formula & space group & case & method & remark & result \\
\hline
W(001)/orthorhombic Hf0.5Zr0.5O2/W(001) stack with 6.0 extra O atoms per nm² & - & O atom (bonded to 1 Si at 1.70 Å, 2 Hf at 2.19 to 2.28 Å and 1 Zr at 2.33 Å; bonded to the added Si; 4.4 Å into the orthorhombic Hf0.5Zr0.5O2 from the electrode's outer plane that the polarization points towards) at Si on Zr's site (3.5 Å into the orthorhombic Hf0.5Zr0.5O2 from the electrode's outer plane that the polarization points towards) in a stack & r2SCAN ΔSCF & atoms' shifts narrowly missed their lab check; one small model of the interface; the stack has a lower, rebuilt form; atoms move off their sites; the shift's zero is unsure by a few tenths of an eV & oxygen 1s binding-energy shift relative to the mean line of defect-free orthorhombic Hf0.5Zr0.5O2 atoms 3 to 5.5 Å from the metal 1.80 eV \\
bare β-Si3N4 (0001) surface & - & O atom (in C3H7O; bonded to C, and to Si of the surface) of reacted AlMe2(OiPr) (split into Al (on N), 2 × CH3 (on Si) and C3H7O (on Si)), coverage 0.67 per nm² & HSE06 ΔSCF on r2SCAN+rVV10 geometries & not checked against measurements; the surface is metastable, as it has a lower form; other products may be lower & shift in oxygen 1s binding energy from that of oxygen bonded to carbon and aluminum in dimethylaluminium isopropoxide vapour 0.63 eV \\
amorphous In-Ga-Zn-O (In:Ga:Zn = 2:1:2) & - & O atom (neighbours Ga at 1.85 Å (which has 5 O), Zn at 1.97 Å (4 O), In at 2.20 Å (6 O), In at 2.58 Å (6 O)), defect-free, quenched sample 6 & LAK ΔSCF on r2SCAN geometries & not checked against measurements; a learned potential made the glass & ΔE_B(O 1s) with respect to the pristine-film O average -0.42 eV \\
amorphous In3GaZn2O8 capped with amorphous HfO2 & - & O atom (bonded to 3 Ga at 1.87 to 2.00 Å and 1 Zn at 2.29 Å; 2.5 Å from the defect's centre; 4.9 Å into the amorphous In3GaZn2O8 from the interface) at an O vacancy with added F (charge +1; 2.8 Å into the amorphous In3GaZn2O8 from the interface) in a stack & HSE06 ΔSCF & atoms' shifts narrowly missed their lab check; one small model of the interface & O 1s core-level shift relative to the same atom in the defect-free structure 0.74 eV \\
β-gallium oxide & C2/m, monoclinic & In_Ga–Ge_Ga center, charge +1, on the Ga site with 4 O at 1.84 to 1.87 Å and the Ga site with 6 O at 1.94 to 2.07 Å, atom: O with 1 Ge at 1.76 Å, 1 Ga at 1.87 Å and 1 In at 2.13 Å, 1.8 Å from the defect & PBEsol ΔSCF on r2SCAN geometries & such values missed their lab check & O 1s binding energy shift with respect to the corresponding site in the pristine bulk 0.96 eV; O 1s core-level shift with respect to the site-averaged pristine bulk value 1.07 eV \\
alpha-alumina & R-3c, rhombohedral & H_i–La_Al center, charge +1, atom: O with 1 H at 0.99 Å, 3 Al at 1.93 to 2.15 Å and 1 La at 2.59 Å, 1.0 Å from the defect & HSE06 ΔSCF on r2SCAN geometries & such values missed their lab check & ΔBE(O 1s) vs. defect-free bulk 2.23 eV \\
a-Al2O3 on bixbyite-type In2O3(001) & - & O atom (bonded to 1 W at 1.76 Å and 1 In at 2.25 Å with an angle of 146°; bonded to the added W; 0.6 Å into the bixbyite In2O3 from the interface) at W on In's site with added H (charge +4; at the interface) in a stack & r2SCAN ΔSCF on HSE06 geometries & atoms' shifts narrowly missed their lab check; one small model of the interface; includes a wider rearrangement of the stack; a final state kept from drawing electrons into an empty level & O 1s core-level shift relative to the same atom in the defect-free structure 2.48 eV \\
m-HfO2(001) on a-SiO2 & - & O atom (bonded to 1 Si at 1.58 Å and 1 Hf at 2.01 Å with an angle of 117°; 3.4 Å from the defect's centre; 0.3 Å into the amorphous SiO2 from the interface) at an O vacancy with 2 Al in place of 2 Hf beside it (charge +2; 1.2 Å into the monoclinic HfO2 from the interface) in a stack & HSE06 ΔSCF & atoms' shifts narrowly missed their lab check; one small model of the interface; atoms move off their sites; includes this model's interface dipole & O 1s core-level shift relative to the mean binding energy inside the defect-free monoclinic HfO2 0.57 eV \\
amorphous In-Ga-Zn-O (In:Ga:Zn = 1:4:1) & - & O atom (neighbours Ga at 1.84 Å (which has 4 O), Zn at 1.99 Å (4 O), In at 2.11 Å (6 O); 2.58 Å from the defect) at an O vacancy (charge 0; the missing O was bonded to 2 Ga and 1 Zn; nearest metals Ga at 1.5 Å, Ga at 1.6 Å, Zn at 2.2 Å, Zn at 3.6 Å and Zn at 3.6 Å) & LAK ΔSCF on r2SCAN geometries & not checked against measurements; a learned potential made the glass & ΔE_B(O 1s) with respect to the pristine-film O average -0.32 eV \\
amorphous In-Ga oxide (In:Ga = 1:5) & - & O atom (neighbours Ga at 1.86 Å (which has 4 O), Ga at 1.87 Å (4 O), In at 2.17 Å (6 O)), defect-free, quenched sample 8 & r2SCAN ΔSCF & not checked against measurements; a learned potential made the glass & ΔE_B(O 1s) with respect to the pristine-film O average -0.35 eV \\
amorphous SiO2 on amorphous InGaZnO4 (model 2) & - & O atom (bonded to 1 Si at 1.67 Å, 1 Zn at 1.89 Å and 1 In at 2.08 Å; 2.6 Å from the defect's centre; 0.5 Å into the amorphous SiO2 from the interface) at an O vacancy with added 2 F (charge 0; 1.8 Å into the amorphous SiO2 from the interface) in a stack & PBEsol ΔSCF on HSE06 geometries & atoms' shifts narrowly missed their lab check; one small model of the interface; includes this model's interface dipole & core-level shift (CLS) of O 1s from its mean binding energy inside the pristine (defect-free) amorphous InGaZnO4 0.52 eV; ΔE_init(O 1s) relative to the mean binding energy inside defect-free a-InGaZnO4 -0.26 eV; O 1s CLS, screening part (ref. mean line inside defect-free a-InGaZnO4) 0.78 eV \\
amorphous In-Ga-Zn-O (In:Ga:Zn = 1:1:2) & - & hydroxyl's O at an O vacancy holding two H (charge +2) & LAK ΔSCF on r2SCAN geometries & a learned potential made the glass; without the cell's charged background, about 0.2 eV higher per unit of positive charge; some sites include a lasting rearrangement of the glass & average O 1s binding energy shift of 8 sites with respect to the O average in the defect-free film 1.80 eV; shift in O 1s core-electron binding energy (ΔCEBE) from the O average of the film without defects, minimum of 8 sites 1.30 eV; O 1s chemical shift with respect to the average O 1s binding energy in the defect-free film, highest of 8 sites 2.14 eV \\
a-GaZnO (Ga:Zn = 1:2) & - & O atom (neighbours Zn at 1.89 Å (which has 4 O), Zn at 1.93 Å (4 O), Zn at 1.98 Å (4 O), Zn at 2.07 Å (4 O); 3.54 Å from the defect) at an O vacancy holding two H (charge 0; as two H on metals; the missing O was bonded to 1 Ga and 3 Zn; nearest metals Ga at 1.8 Å, Zn at 2.1 Å, Zn at 2.2 Å, Zn at 3.1 Å and Zn at 3.2 Å) & r2SCAN ΔSCF & not checked against measurements; a learned potential made the glass; includes a lasting rearrangement of the glass & ΔE_B(O 1s) with respect to the pristine-film O average 0.00 eV \\
4H-silicon carbide & - & O_i–Si_C center, 4H polytype, charge 0, on the C site with 4 Si at 1.89 Å, atom: O with 2 Si at 1.59 to 1.61 Å, part of the defect & HSE06 ΔSCF on r2SCAN geometries & such values missed their lab check & O 1s BE shift referenced to the oxygen-on-carbon defect with charge +2 -3.29 eV \\
amorphous Ga-Zn oxide (Ga:Zn = 1:5) & - & O atom (neighbours Zn at 1.95 Å (which has 4 O), Zn at 1.97 Å (4 O), Zn at 2.00 Å (4 O), Zn at 2.14 Å (4 O)), defect-free, quenched sample 5 & LAK ΔSCF on r2SCAN geometries & not checked against measurements; a learned potential made the glass & ΔE_B(O 1s) with respect to the pristine-film O average -0.20 eV \\
amorphous InGa3Zn2O8 capped with amorphous HfO2 & - & O atom (bonded to 1 Ga at 1.96 Å, 1 Hf at 2.02 Å and 2 Zn at 2.11 to 2.14 Å; 5.0 Å from the defect's centre; 0.3 Å into the amorphous InGa3Zn2O8 from the interface) at an O vacancy (charge +2; 1.1 Å into the amorphous HfO2 from the interface) in a stack & r2SCAN ΔSCF on HSE06 geometries & atoms' shifts narrowly missed their lab check; one small model of the interface; includes a wider rearrangement of the stack & O 1s core-level shift relative to the same atom in the defect-free structure 1.54 eV \\
amorphous InGaZn4O7 capped with amorphous HfO2 & - & O atom (bonded to 2 Zn at 2.06 to 2.20 Å, 1 In at 2.14 Å and 1 Hf at 2.16 Å; 3.1 Å from the defect's centre; 1.0 Å into the amorphous InGaZn4O7 from the interface) at an O vacancy (charge +2; 0.6 Å into the amorphous InGaZn4O7 from the interface) in a stack & HSE06 ΔSCF & atoms' shifts narrowly missed their lab check; one small model of the interface; includes a wider rearrangement of the stack & core-level shift (CLS) of O 1s from its mean binding energy inside the pristine (defect-free) amorphous InGaZn4O7 -0.44 eV \\
a-InZnO (In:Zn = 1:3) & - & O atom (neighbours Zn at 1.89 Å (which has 3 O), Zn at 2.06 Å (4 O), Zn at 2.06 Å (4 O), In at 2.25 Å (5 O); 1.57 Å from the defect) at an O vacancy (charge +2; the missing O was bonded to 1 In and 3 Zn; nearest metals Zn at 2.1 Å, Zn at 2.1 Å, In at 2.5 Å, Zn at 2.8 Å and In at 3.3 Å) & r2SCAN ΔSCF & not checked against measurements; a learned potential made the glass; without the cell's charged background, about 0.2 eV higher per unit of positive charge & ΔE_B(O 1s) with respect to the pristine-film O average 1.16 eV \\
a-InZnO (In:Zn = 5:1) & - & O atom (of a hydroxyl; neighbours In at 2.17 Å (which has 5 O), In at 2.25 Å (6 O), In at 2.28 Å (6 O); H at 0.995 Å; 0.99 Å from the defect) at interstitial H (charge -1; as a hydroxyl; nearest metals In at 2.6 Å, In at 2.6 Å, In at 2.7 Å, Zn at 2.9 Å and In at 2.9 Å) & r2SCAN ΔSCF & a learned potential made the glass; it may ionize in a larger cell; metals trap two of the electrons, and in HSE06 such forms are almost never as stable as charge +1; includes a lasting rearrangement of the glass; without the cell's charged background, about 0.2 eV higher per unit of positive charge & ΔE_B(O 1s) with respect to the pristine-film O average 1.62 eV \\
SiO2/4H-SiC stack with (0001) and (000-1) interfaces (model 3) & - & O atom (bonded to 2 Si at 1.64 to 1.66 Å with an angle of 135°; 2.6 Å from the defect's centre; 1.7 Å into the amorphous SiO2 from the interface at the C face (000-1) of 4H-SiC) at an O vacancy (charge 0; 1.7 Å into the amorphous SiO2 from the interface at the C face (000-1) of 4H-SiC) in a stack & r2SCAN ΔSCF on HSE06 geometries & atoms' shifts narrowly missed their lab check; one small model of the interface & core-level shift (CLS) of O 1s from its mean binding energy inside the pristine (defect-free) amorphous SiO2 -0.76 eV \\
amorphous Al2O3 capped with amorphous ZrO2 & - & O atom (bonded to 3 Al at 1.75 to 1.87 Å; 3.7 Å from the defect's centre; 1.7 Å into the amorphous Al2O3 from the interface) at an O vacancy (charge 0; 3.0 Å into the amorphous Al2O3 from the interface) in a stack & HSE06 ΔSCF & atoms' shifts narrowly missed their lab check; one small model of the interface & O 1s core-level shift relative to the same atom in the defect-free structure -0.05 eV \\
a-GaZnO (Ga:Zn = 1:1) & - & O atom (neighbours Ga at 1.84 Å (which has 4 O), Ga at 1.92 Å (4 O), Zn at 1.98 Å (3 O); 2.45 Å from the defect) at an O vacancy holding one H (charge +1; as H on metal; the missing O was bonded to 1 Ga and 3 Zn; nearest metals Zn at 1.9 Å, Zn at 1.9 Å, Ga at 2.0 Å, Zn at 2.4 Å and Zn at 3.7 Å) & LAK ΔSCF on r2SCAN geometries & not checked against measurements; a learned potential made the glass; without the cell's charged background, about 0.2 eV higher per unit of positive charge & ΔE_B(O 1s) with respect to the pristine-film O average 0.05 eV \\
a-InGaO (In:Ga = 1:2) & - & O atom (neighbours Ga at 1.82 Å (which has 4 O), Ga at 1.89 Å (5 O), Ga at 1.99 Å (5 O); 2.56 Å from the defect) at interstitial H (charge -1; as H on metal; nearest metals Ga at 1.5 Å, Ga at 2.5 Å, Ga at 3.0 Å, Ga at 3.1 Å and Ga at 3.3 Å) & r2SCAN ΔSCF & not checked against measurements; a learned potential made the glass; usually not the lowest form at this charge; without the cell's charged background, about 0.2 eV higher per unit of positive charge & ΔE_B(O 1s) with respect to the pristine-film O average -0.27 eV \\
hydroxylated m-ZrO2(-111) at a bridging OH coverage of 4.5 nm⁻² & - & O atom (bonded to C, and to Zr of the surface) of intact adsorbed RuCpEt(CO)2, coverage 0.75 per nm² & r2SCAN ΔSCF on r2SCAN+rVV10 geometries & not checked against measurements & core-level O 1s binding-energy shift (relative to O bonded to C in gaseous RuCpEt(CO)2) -0.25 eV; initial-state part of the O 1s shift (relative to O bonded to C in gaseous RuCpEt(CO)2) 0.83 eV; final-state (screening) part of the O 1s shift (relative to O bonded to C in gaseous RuCpEt(CO)2) -1.08 eV \\
a-InZnO (In:Zn = 2:1) & - & O atom (of a hydroxyl; neighbours Zn at 1.96 Å (which has 4 O), In at 2.12 Å (6 O); H at 0.990 Å; 0.99 Å from the defect) at interstitial H (charge -1; as a hydroxyl; nearest metals In at 2.5 Å, Zn at 2.5 Å, In at 2.6 Å, In at 2.7 Å and In at 3.0 Å) & r2SCAN ΔSCF & a learned potential made the glass; it may ionize in a larger cell; metals trap two of the electrons, and in HSE06 such forms are almost never as stable as charge +1; without the cell's charged background, about 0.2 eV higher per unit of positive charge & ΔE_B(O 1s) with respect to the pristine-film O average 0.45 eV \\
hydroxylated hexagonal La2O3(0001) (10.0 OH/nm²) & - & surface O atom (bonded to 2 H and 2 La; donating an H bond to O; 0.1 Å above the adsorbate-free surface's top heavy atom) beside reacted SiMe3Cl (split into C3H9Si (on O) and Cl (on La)), coverage 0.83 per nm² & r2SCAN ΔSCF on r2SCAN+rVV10 geometries & its lab check passed, but had no case like this; one of several forms of this termination; the surface is metastable, as it has a lower form; the substrate's O line converged slowly; other products may be lower; a little less sure, as it converged slowly & E_B(O 1s) − E_B(substrate O 1s) 4.76 eV; core-hole screening contribution to the O 1s BE shift relative to the substrate signal 2.14 eV \\
SiO2-covered Si(001) (model #2) & - & O atom (bonded to 2 Si at 1.61 Å with an angle of 128°; 2.3 Å from the defect's centre; 0.1 Å into the amorphous SiO2 from the interface) at a regular Si-Si bond with added Cl (charge 0; spin moment 1 μB; 1.0 Å into the Si from the interface) in a stack & r2SCAN ΔSCF on HSE06 geometries & atoms' shifts narrowly missed their lab check; one small model of the interface; the mean of any spin-split line; the named bond stays whole, and another breaks & O 1s core-level shift relative to the same atom in the defect-free structure 0.20 eV \\
adsorbate-free Pd (111) facet & - & O atom (bonded to H and C, and to Pd of the surface) of intact adsorbed iPrOH, coverage 0.95 per nm² & RPBE ΔSCF on r2SCAN+rVV10 geometries & not checked against measurements & core-level O 1s binding-energy shift (relative to O bonded to H and C in gaseous iPrOH, after adding the adsorbate-free surface's work function) -1.05 eV \\
zincblende gallium arsenide & - & O_As–Mg_Ga center, charge 0, atom: O with 2 Ga at 1.97 Å and 1 Mg at 2.00 Å, part of the defect & HSE06 ΔSCF on r2SCAN geometries & such values missed their lab check; one k-point can split like atoms by about 0.3 eV & O 1s BE shift referenced to the oxygen-on-arsenic defect with charge +1 -0.41 eV \\
amorphous ZrO2 on amorphous SiO2 & - & O atom (bonded to 1 Si at 1.64 Å and 2 Zr at 2.08 to 2.75 Å; 3.5 Å from the defect's centre; 0.9 Å into the amorphous SiO2 from the interface) at interstitial H (charge +1; 2.0 Å into the amorphous SiO2 from the interface) in a stack & PBEsol ΔSCF on HSE06 geometries & atoms' shifts narrowly missed their lab check; one small model of the interface & O 1s core-level shift relative to the same atom in the defect-free structure 0.21 eV; initial-state term of ΔE_B(O 1s) relative to the same atom in the defect-free model 0.22 eV; O 1s chemical shift due to final-state effects, relative to the same atom in the defect-free system -0.01 eV \\
Al2O3/Si(001) & - & O atom (bonded to 3 Al at 1.83 to 1.85 Å; 2.3 Å from the defect's centre; 2.7 Å into the amorphous Al2O3 from the interface) at an O vacancy (charge 0; 2.8 Å into the amorphous Al2O3 from the interface) in a stack & r2SCAN ΔSCF on HSE06 geometries & atoms' shifts narrowly missed their lab check; one small model of the interface & O 1s core-level shift relative to the same atom in the defect-free structure 0.21 eV \\
HZO & Pc, monoclinic & Ga_Hf–C_O center, polar orthorhombic phase, Hf and Zr in alternate (001) planes, charge +3, on the O site with 2 Zr at 2.04 to 2.16 Å and 1 Hf at 2.13 Å, atom: O with 1 C at 1.43 Å, 1 Zr at 2.14 Å and 1 Hf at 2.26 Å, 1.4 Å from the defect & r2SCAN ΔSCF & such values missed their lab check & O 1s binding energy shift with respect to the corresponding site in the pristine bulk 1.75 eV; O 1s core-level shift with respect to the site-averaged pristine bulk value 1.97 eV; O 1s initial-state CLS vs. the equivalent site in defect-free bulk 1.48 eV; final-state term of the O 1s CLS (referenced to the equivalent site in the defect-free bulk) 0.27 eV \\